Q: What does r²SCAN give for silica (No. 92) (α-cristobalite structure, in tension along [001], other stresses relaxed) (remark: past the peak, where the crystal may have given way; past the first instability in r2SCAN)?
A: The lateral strain normal to both the tensile axis and [100] at 52.5% elongation is -8.3 %.

Q: What does r²SCAN give for an ordered alloy with Be substituting for 1 of 16 Mo atoms in molybdenum (No. 229) (neutral Mo15Be cell of symmetry Pm-3m, in tension along [100], other stresses relaxed)?
A: The transverse strain ε_[010] under an applied tensile strain of 13.8% is -4.0 % and the transverse strain ε_[010] under an applied tensile strain of 15% is -4.6 %.